Sn₂Hg₃Se₂Te₃ (space group Imm2, #44) by HSEsol => calculated energy gap 0.00 eV
MnSb4 (space group Fmmm) by PBEsol => magnetic moment 0.00 μB per atom
WCrNi₆ (space group Pmm2, #25) by r²SCAN => mean atomic volume 11.3 Å³ per atom
SnCdSe₂ (space group P3m1, #156) by PBEsol => calculated smallest direct gap 0.953 eV
HfTaGe (space group P4/nmm, #129), at a pressure of 5 GPa by LDA => D(E) averaged from about 0.2 eV below to about 0.2 eV above E_F 0.349 states/eV per atom
Pt₂Cu₄Al₉ (space group P-3m1, #164) by LDA (VWN) => D(E) averaged from about 0.4 eV below to about 0.4 eV above E_F 0.247 states/eV per atom
Zn6NAsBi2 (space group Fm-3m) by r²SCAN => ΔH_f 0.27 eV per atom
Ti2Fe2Ir2SnAl (space group P-4m2) by PBEsol => mean atomic volume 13.8 Å³ per atom
Cs2FeBrF6 (space group I4/mmm), -2.4% uniaxial strain along [110] by r²SCAN => length of lattice vector a 6.972 angstrom, cell length c 8.074 angstrom, crystallographic density D_x 4.364 g/cc, ⟨d_NN⟩ 2.182 angstrom, shortest Cs–neighbor distance in the first coordination shell 3.215 angstrom, longest Cs bond length in the first coordination shell 3.486 angstrom
FeCo2PdNi4 (space group P-4m2) by PBEsol => D(E) averaged from about 0.2 eV below to about 0.2 eV above E_F 1.150 states/eV per atom, spin polarization near E_F -69.17 %, maximum local spin moment 2.650 μ_B, magnetocrystalline anisotropy energy (MAE, easy axis positive) -0.022 meV atom⁻¹, magneto-crystalline anisotropy energy (MAE) per volume (positive values favour an easy axis) -0.317 MJ/m³, orbital moment of the most magnetic element 0.046 μ_B
TlSe-type InGaTe₂ by MACE-MPA-0 (machine-learned potential) => ΔH_f -0.33 eV per atom
Sn5Se6 (space group C2/m) by BLYP => D(E) averaged from about 0.4 eV below to about 0.4 eV above E_F 0.423 states/eV per atom